crystal; space group; functional; V/N [Å3/atom]
ZrGe7; Cmcm; r²SCAN; 21.2